First-principles data

Crystal; Space group; Theory; ΔH_f [eV atom⁻¹]
trigonal ordered In0.375Ga0.625P; P3m1, trigonal; PBE; -0.31